Simulation summary

HF2⁻-induced splitting of the Si–N bond of the water-solvated silicon nitride cluster Si(NH2)2(OH)-NHSiH3, 1 additional explicit water molecule(s), etchant 1 mol/L, associative pathway by r2SCAN-D4/SMD//B3LYP-D4 (remark: this method missed its lab check; with so few waters the separated reactants lie too high, so the etchant seems too reactive) -> Gibbs free energy change for forming the third intermediate (adduct) from the isolated reactants at 25 °C 33.4 kJ mol⁻¹, Gibbs free energy of the fourth transition state (Si-N bond cleavage) relative to the separated reactants at 25 °C 37.1 kJ mol⁻¹, G_rel of the product complex (25 °C, reference: infinitely separated reactants) -37.2 kJ mol⁻¹
ZnInGaO4 [R3m], Mn on In's site, ordered model, charge +1, 3 unpaired electrons, no free-carrier scattering, 1e20 defects/cm³ by r2SCAN + T-matrix and Boltzmann transport (remark: this method missed its lab check on dopants that give free carriers; the defect's scattering is probably a little low; leaves out scattering by the defect's spin or reorientation; the change in the bonds probably reaches beyond the atoms calculated; the real, disordered material conducts heat much less well) -> lattice thermal conductivity perpendicular to the c axis at room temperature 24.3 W/(m K), lattice thermal conductivity along the c axis at room temperature 16.0 W/(m K)
surface obtained by adding 2.2 F atoms per nm² to bare Al(110), recoil ejection of F from the surface, 7.01 eV F recoil perpendicular to and away from the surface, outermost site, 1 F–Al surface bond, cell area 0.90 nm², 0 K, one run by r2SCAN molecular dynamics -> potential energy gain after 6.65 fs 1.45 eV, potential energy gain after 14.4 fs 2.91 eV, potential energy gain after 21.99 fs 3.74 eV, potential energy gain after 32.55 fs 4.42 eV, potential energy gain after 44.51 fs 4.88 eV, potential energy gain after 55.23 fs 5.16 eV
gas-phase ligand exchange MoOCl4 + Al(N(CH3)2)3 → MoO(N(CH3)2)Cl3 + Al(N(CH3)2)2Cl by transition-state theory with Eckart tunneling on PBE0-D3(BJ)//ωB97X-D3(BJ) (ωB97X-V for some structures) (remark: not checked against measurements; in ωB97M-V at 300 °C it's limited by collisions, so only an upper bound; overstated, as the saddle lies below the reactants) -> log₁₀ of the second-order rate constant (cm³ molecule⁻¹ s⁻¹) in the infinite-pressure limit at 100 °C -9.7, log₁₀ of the second-order rate constant (cm³ molecule⁻¹ s⁻¹) in the infinite-pressure limit at 200 °C -9.6, log₁₀ of the second-order rate constant (cm³ molecule⁻¹ s⁻¹) in the infinite-pressure limit at 300 °C -9.6, log₁₀ of the second-order rate constant (cm³ molecule⁻¹ s⁻¹) in the infinite-pressure limit at 400 °C -10.0
cubic silicon [Fd-3m, No. 227], Ta_Si at the 60° perfect dislocation, Burgers vector 1/2⟨110⟩, line along ⟨110⟩, glide plane (111), core structure: glide set, with a 5/7 ring and its core atoms paired along the line, one defect per 15.4 Å of line by dielectric-dependent r2SCAN hybrid on r2SCAN geometries (remark: the same calculation in r2SCAN missed its lab check) -> segregation energy from the bulk (charge state 0) to the dislocation core (charge state +1), Fermi level at mid-gap, sign chosen so that positive means attraction 1.75 eV
gaseous TiF2Cl2, name: dichlorodifluorotitanium by binary-encounter-Bethe (BEB) theory on G0W0 levels//ωB97X-D3(BJ) (remark: not checked against measurements) -> Maxwell-averaged electron ionisation rate coefficient ⟨σv⟩ at Te = 2 eV 1.1e-16 m³/s, Maxwell-averaged electron ionisation rate coefficient ⟨σv⟩ at Te = 3 eV 1.3e-15 m³/s, Maxwell-averaged electron ionisation rate coefficient ⟨σv⟩ at Te = 5 eV 1.1e-14 m³/s, Maxwell-averaged electron ionisation rate coefficient ⟨σv⟩ at Te = 10 eV 6.9e-14 m³/s
solution-phase [Ti(NH3)(H2O)6]⁴⁺ in H2O, seven-coordinate capped trigonal prismatic, singlet by B3LYP-D4/C-PCM with 12 explicit outer waters -> average Ti–NH3 bond length 2.169 Å, average Ti–OH₂ bond length 2.036 Å, number of solute–outer water hydrogen bonds with the solute as donor 13, total number of HBs accepted from the outer solvating waters 0.00
rutile stannic oxide [P4_2/mnm, No. 136], missing oxygen atom, spin-polarized, total moment 1 μB at charge state +1 and 0 μB at charge state 0 by r²SCAN (remark: from an extrapolated curve; such barriers missed their lab check, and real ones can be far lower) -> activation barrier for capture of an electron at charge +1, Marcus model 0.08 eV, ΔEb for h⁺ capture (Marcus), initial charge state 0 0.21 eV